compound & space group & system & functional & remark & result \\
\hline
MgY$_{2}$HfO$_{6}$ & R$\bar{3}$, rhombohedral & - & DFT (PBEsol) & - & electron effective mass m* 0.61 m0 \\
BiSbIn2O6 & Pmn21 & +2% uniaxial strain along [001], other dimensions held & PET-OMat-S (machine-learned potential) & - & E$_{strained}$ − E$_{unstrained}$ 3.127 meV per atom; σ$_{uniaxial}$ (tensile > 0) 3.440 GPa \\
Pd$_{3}$Cu$_{2}$Ge & Cmmm, orthorhombic & -1% uniaxial strain along [010] & r2SCAN meta-GGA & - & a-axis length 4.038 Å; unit-cell edge length b 11.69 Å; unit-cell edge length c 3.473 Å; density 10.51 g/cm^3; avg. NN distance r$_{NN}$ 2.592 Å; shortest bond length from Ge to its first coordination sphere 2.574 Å \\
ordered MgSe$_{0.5}$Te$_{0.5}$ & I$\bar{4}$2d, tetragonal & - & HSE06 hybrid DFT & - & theoretical minimum direct energy gap 3.205 eV \\
TaVO$_{5}$ & P$\bar{1}$, triclinic & - & HSE06 hybrid DFT & - & theoretical energy gap 3.1 eV \\
Ti$_{2}$TaSb & P4/mmm, tetragonal & - & r2SCAN meta-GGA & - & single-crystal elastic constant C13 86.12 GPa; single-crystal elastic constant C33 289.2 GPa; single-crystal elastic constant C44 84.54 GPa; Poisson's ratio from the Hill-averaged bulk and shear moduli 0.270; longitudinal sound velocity v$_{l}$ (polycrystalline) 5.236 km/s; isotropic aggregate V$_{S}$ 2.940 km/s \\
Sc$_{2}$AlHg & Fm$\bar{3}$m, cubic & on the lattice of Sc2AlIn & PET-OMat-S (machine-learned potential) & - & lowest zone-centre optic mode frequency (negative when imaginary) 107.0 cm^-1 \\
BiCrO$_{3}$ & R$\bar{3}$c, rhombohedral & - & r2SCAN meta-GGA & not the ground state & electron effective mass m* 0.50 m0 \\